[r2SCAN+rVV10] cation–anion co-doped tetragonal HfO₂ (P42/nmc) with Sc on 6.25% of cation sites and H on 3.12% of anion sites, stress-free, Hf₃₀Sc₂O₆₂H₂ SQS supercell, one configuration: effective coordination of Sc atoms = 6.2, average bond distance of Sc to its bonded neighbors = 2.109 Å, effective coordination of Hf atoms = 6.6, average bond distance of Hf to its bonded neighbors = 2.133 Å, effective coordination of O atoms = 3.3, average bond distance of O to its bonded neighbors = 2.134 Å